| formula | method | remark | electron-phonon resistivity at 373 K along [100] [μΩ·cm] | b-axis phonon-limited resistivity at 373 K [μΩ·cm] | ρc(373 K), phonon-limited [μΩ·cm] | direction-averaged phonon-limited resistivity at 373 K [μΩ·cm] |
|---|---|---|---|---|---|---|
| orthorhombic dinickel silicide | RPBE + Boltzmann transport | the same calculation in r2SCAN missed its lab check | 25.4 | 24.6 | 29.2 | 26.2 |